Simulation summary

Q: What does vdW-DF2 give for a nickel-for-silver substitution in AgCd2CCl [#6] (sublattice concentration 1/6)?
A: The theoretical energy gap between occupied and unoccupied states is 0.000 eV.

Q: What does PBE+D3(BJ) give for a 2D slab of monoclinic MoTe2 (N = 2 layers) (remark: doubtful)?
A: The near-Fermi-level density of states (DOS, window half-width ≈ 0.2 eV) is 0.294 states/eV per atom.

Q: What does r²SCAN give for Mg2CdHg3S6 [#8]?
A: The average distance between Cd and its 4 nearest neighbours is 2.555 Å and the average distance between Mg and its 4 nearest neighbours is 2.463 Å.

Q: What does r²SCAN give for a neutral selenium-on-sulfur antisite defect (site 2 of 2) in Mg2SSe [#160] (32 atoms per supercell, pure elements as reference)?
A: The formation energy is 0.38 eV.

Q: What does PBE+D3(BJ) give for a 2D slab of HfSeTe [#156] (N = 2 layers)?
A: The cleavage energy is 0.48 J/m².

Q: What does PBEsol give for InGa7As8 [#1]?
A: The unit cell dimension a is 4.027 Å, the unit cell dimension b is 7.766 Å and the cell parameter along the c axis is 12.54 Å.

Q: What does PBE+D3 give for a 2D slab of Hg2GeO4 [#70] (number of layers: 1)?
A: The ionisation energy is 6.84 eV.

Q: What does r2SCAN+rVV10 give for a neutral Mo vacancy in WMoSTe3 [P3m1] (24-atom cell)?
A: The average outward movement of the atoms coordinating the defect site is -0.006 Å and the largest displacement magnitude among host-lattice atoms is 0.174 Å.

Q: What does PET-OMat-S (machine-learned potential) give for the (0 1 0) facet of HfFeSi [#62] (slab thickness = 5.9 Å)?
A: The surface formation energy is 2.43 J/m².

Q: What does MACE-MPA-0 (machine-learned potential) give for Y2Re4Si2BC [C2/m]?
A: The arithmetic mean of the Voigt and Reuss shear moduli is 63.29 GPa, the Young's modulus E in the Hill approximation is 169.6 GPa, the highest Γ-point phonon frequency of the simulation cell is 858.6 cm-1, the isotropic Poisson ratio (VRH) is 0.340, the aggregate compressional wave velocity V_P is 5.012 km s⁻¹ and the S-wave velocity of the polycrystalline material is 2.467 km s⁻¹.

Q: What does SCAN give for a neutral magnesium self-interstitial in MgSe2O5 [#60] (32 atoms per supercell, pure elements as reference) (remark: doubtful: it includes the strain energy of another functional's geometry)?
A: The formation energy is -1.85 eV.

Task: estimate the rev-vdW-DF2 result for an aluminum-for-cadmium substitution in CdGe2SiTe5 [#156] (sublattice concentration 1/4).
Answer: energy of substitution -0.75 eV

Q: What does r²SCAN give for MnP-type PtSi?
A: The near-Fermi-level density of states (DOS, window half-width ≈ 0.4 eV) is 0.236 states/eV per atom.

Task: estimate the PBEsol result for Ni2Zn3Si [#227] (remark: doubtful).
Answer: near-Fermi-level density of states (DOS, window half-width ≈ 0.4 eV) 0.317 states/eV per atom

Task: estimate the PBE result for the (0 0 1) facet of Pt2Mo-type VNi2 [#71] (slab thickness = 11.3 Å) (remark: doubtful: it includes the strain energy of another functional's geometry).
Answer: surface formation energy 2.95 J/m²

Task: estimate the PBE result for a neutral tellurium-on-cadmium antisite defect (site 3 of 8) in Cd8S4Se3Te [#6] (32-site supercell).
Answer: average outward movement of the atoms coordinating the defect site 0.132 Å and largest displacement magnitude among host-lattice atoms 0.307 Å